Simulation summary

We ran RPBE on r2SCAN geometries on one impact of a neutral 5 eV Cl atom on p(2×2)-reconstructed clean Si(100) with buckled dimers (incident along the normal, on a line that passes 1.79 Å from Si at the top and 0.84 Å from Si 1.4 Å below the top, slab at 0 K) (remark: not checked against measurements; one trajectory, not a mean) and found that its lasting energy change (of the relaxed slab holding the Cl and whatever left it, at rest, over the untouched slab and the free projectile) is -3.07 eV.

When atomic N adsorbed on clean Cu(100) (coverage 0.99 per nm²) is calculated with r2SCAN+rVV10, the shortest N-Cu bond length between adsorbate and surface is 1.89 Å.